Simulation summary

Q: What does DFT-PBEsol give for Na2Ag2GeSn [P-6m2]?
A: The formation energy per atom is -0.05 eV/atom.

Q: What does DFT-r2SCAN give for the Cr-Pt-Pb compound CrPt6Pb [P4/mmm, tetragonal]?
A: The formation energy per atom is -0.20 eV/atom.

Q: What does DFT-PBEsol give for barium yttrium iron oxide (BaY2FeO6) [R-3, rhombohedral] (remark: doubtful)?
A: The formation energy per atom is -2.63 eV/atom.

Task: estimate the SOGGA result for lithium silver tantalum selenide (LiAg2TaSe4) [I-4, tetragonal].
Answer: formation energy per atom -0.43 eV/atom

Task: estimate the DFT-r2SCAN result for Al8PAs4Sb3 [R3m, rhombohedral].
Answer: formation energy per atom -0.45 eV/atom

Task: estimate the DFT-PBEsol result for titanium aluminum nitride (TiAlN2) [Cm, monoclinic].
Answer: formation energy per atom -1.47 eV/atom

Q: What does DFT (LDA) give for CsMnRuO6 [P-31m] (remark: doubtful: it includes the strain energy of another functional's geometry)?
A: The formation energy per atom is -1.67 eV/atom.

Task: estimate the DFT-PBEsol result for niobium gallium carbide [R-3m, rhombohedral].
Answer: formation energy per atom -0.55 eV/atom

Q: What does PET-MAD-S 1.6 (machine-learned potential) give for Al4Cu4Se7S [Imm2, orthorhombic]?
A: The formation energy per atom is -0.77 eV/atom.

Task: estimate the DFT-HSE06 result for strontium iridium silicide (SrIr2Si2) [I4/mmm, tetragonal] (remark: doubtful: it includes the strain energy of another functional's geometry).
Answer: formation energy per atom -0.99 eV/atom

Q: What does optPBE-vdW give for barium hafnium bismuth oxide (Ba2HfBiO6) [P-1, triclinic] (remark: doubtful: it includes the strain energy of another functional's geometry)?
A: The formation energy per atom is -2.81 eV/atom.

Task: estimate the DFT-r2SCAN result for Ga3In2AsSb4 [R3m, rhombohedral].
Answer: formation energy per atom -0.25 eV/atom

Q: What does HSE06+D3(BJ) give for C5H4N2Se2 [P2_1/m, monoclinic] (remark: doubtful: it includes the strain energy of another functional's geometry)?
A: The formation energy per atom is 0.12 eV/atom.

Task: estimate the DFT (LDA) result for the Sc-Mn-Ir compound Sc2MnIr3 [P-3m1, trigonal] (remark: doubtful: it includes the strain energy of another functional's geometry).
Answer: formation energy per atom -0.57 eV/atom

Task: estimate the DFT-HSE06 result for Hg3MgSe3Te [Amm2, orthorhombic].
Answer: formation energy per atom -0.55 eV/atom

Task: estimate the PET-OMAD-S (machine-learned potential) result for the V-Pt compound V3Pt [Pm-3m, cubic].
Answer: formation energy per atom -0.24 eV/atom